Computed values

Within SCAN, NbTaSrBa3Se9 [No. 156] is found to have a hole mass (harmonic mean over directions) of 0.629 m_e. CsKNa2Te2 [P4mm] was studied in mBEEF (remark: doubtful), where its hole mass (harmonic mean over directions) equals 1.170 m_e. Within PBEsol, TiHf3Ba4O12 [No. 38] (remark: doubtful: two programs disagree under PBEsol) is found to have a hole mass (harmonic mean over directions) of 1.401 m_e. K3Cu2AgC6 [C2/m] was studied in PBEsol (remark: doubtful: it relaxed to a cell whose proportions differ from the given one's by over 8%), where its hole mass (harmonic mean over directions) equals 1.076 m_e, its shear modulus (Hill average) equals 17.22 GPa, its Young's modulus (Hill average) equals 44.34 GPa, its highest zone-centre vibration of the computed cell equals 1965 cm⁻¹, its energy of mixing from KCuC2 and KAgC2 in the P4/mmm structure equals 0.921 meV/atom and its Poisson's ratio (Hill average) equals 0.287. Within PBEsol, BaAs2P [No. 12] (remark: doubtful: the gap is so narrow that the bands may be inverted) is found to have a hole mass (harmonic mean over directions) of 0.383 m_e. CsPS2 [No. 166] was studied in TASK, where its hole mass (harmonic mean over directions) equals 0.614 m_e. Ga4P2AsSb [No. 111] was studied in r2SCAN, where its hole mass (harmonic mean over directions) equals 0.139 m_e, its shear modulus (Hill average) equals 47.05 GPa, its Young's modulus (Hill average) equals 116.3 GPa, its elastic constant C11 equals 118.5 GPa and its elastic constant C12 equals 50.82 GPa. InAlSi2O7 [No. 5] was studied in r2SCAN (remark: doubtful), where its hole mass (harmonic mean over directions) equals 2.297 m_e.